Computed values

## regular Si-N bond near the interface of Si2N2O on Si(001), 2.2 Å into the amorphous Si2N2O from interface 1, total charge 0, reaction: Si-N + HF → Si-F + H-N
RPBE results
remark: one path at one site in one model; the bonds that change differ from those named; may include a change elsewhere in the stack; more than one step, with one saddle converged; not checked against measurements
E$_{TS}$ − E(site⁰) − E(HF, gas): 2.07 eV

## a regular Al-O bond near the interface of amorphous ZrO2 on amorphous Al2O3, 1.0 Å into the amorphous Al2O3 from interface 1, total charge 0, reaction: among the atoms of Al-O + HF, a step that breaks Zr-F, Zr-F, O-Al, O-H and Al-O and forms O-H, Al-F and Al-F
RPBE results
remark: one path at one site in one model; a more direct path may be much lower; an end point may not be fully relaxed; not checked against measurements
E$_{TS}$ − E(site⁰) − E(HF, gas): 2.16 eV

## intact In–O bond near the amorphous Al$_{2}$O$_{3}$/amorphous InGaZnO$_{4}$ interface, 2.0 Å into the amorphous InGaZnO4 from interface 1, total charge 0, reaction: among the atoms of In-O + HF, a step that breaks In-O, In-O, In-O, In-O, Zn-O, O-Al and O-H and forms In-O, In-O, In-F, In-O, O-Al, O-Al and O-H
r2SCAN+rVV10 results
remark: one path at one site in one model; a more direct path may be much lower; not checked against measurements
E$_{TS}$ − E(site⁰) − E(HF, gas): -0.40 eV

## intact In–O bond near the amorphous HfO$_{2}$/amorphous In$_{3}$GaZn$_{2}$O$_{8}$ interface, 2.3 Å into the amorphous In3GaZn2O8 from interface 1, total charge 0, reaction: among the atoms of In-O + HF, a step that breaks O-H and forms O-H
HSE06 results
remark: one path at one site in one model; a more direct path may be much lower; not checked against measurements
E$_{TS}$ − E(site⁰) − E(HF, gas): 1.39 eV

## regular Ge-Ge bond near the nitrided GeO$_{2}$/Ge(001) interface, 1.1 Å into the Ge from interface 2, total charge 0, reaction: among the atoms of Ge-Ge + HF, a step that breaks Ge-Ge and F-H and forms Ge-H, Ge-H and Ge-F
r2SCAN results
remark: one path at one site in one model; a more direct path may be much lower; not checked against measurements
E$_{TS}$ − E(site⁰) − E(HF, gas): 1.68 eV

## intact Al–O bond near the amorphous Al$_{2}$O$_{3}$/amorphous In$_{3}$GaZn$_{2}$O$_{8}$ interface, 2.8 Å into the amorphous Al2O3 from interface 2, total charge 0, reaction: among the atoms of Al-O + HF, a step that breaks O-Al, Al-O, Al-O and O-H and forms Al-O, Al-O and O-H
HISS results
remark: one path at one site in one model; a more direct path may be much lower; more than one step, with one saddle converged; not checked against measurements
E$_{TS}$ − E(site⁰) − E(HF, gas): 0.57 eV

## intact In–O bond near the amorphous Al$_{2}$O$_{3}$/amorphous InGaZn$_{4}$O$_{7}$ interface, 2.0 Å into the amorphous InGaZn4O7 from interface 2, total charge 0, reaction: among the atoms of In-O + HF, a step that breaks In-O, Zn-F, Zn-O, Zn-O, O-H and Al-O and forms In-F, Zn-O, Zn-O, Zn-F, O-Al, Al-O and O-H
r2SCAN results
remark: one path at one site in one model; a more direct path may be much lower; not checked against measurements
E$_{TS}$ − E(site⁰) − E(HF, gas): 0.31 eV

## O vacancy near the interface of a HfO$_{2}$ and SiO$_{2}$ bilayer on Si(001), HfO$_{2}$ outermost, 2.6 Å into the amorphous SiO2 from interface 1, the upper (001) face of Si against SiO2, total charge 0, reaction: among the atoms of Si-Si + HF, a step that breaks F-H and forms Hf-O, O-Hf, Si-H and Si-F
RPBE results
remark: one path at one site in one model; a more direct path may be much lower; not checked against measurements
E$_{TS}$ − E(site⁰) − E(HF, gas): 1.59 eV

## intact In–O bond near the amorphous SiO$_{2}$/amorphous InGaZnO$_{4}$ interface, 1.8 Å into the amorphous InGaZnO4 from interface 1, total charge 0, reaction: among the atoms of In-O + HF, a step that breaks In-O, In-O, Zn-O, Zn-F, Zn-O and O-H and forms In-O, In-F, Zn-O, Zn-O and O-H
HSE06 results
remark: one path at one site in one model; a more direct path may be much lower; may include a change elsewhere in the stack; not checked against measurements
E$_{TS}$ − E(site⁰) − E(HF, gas): 1.00 eV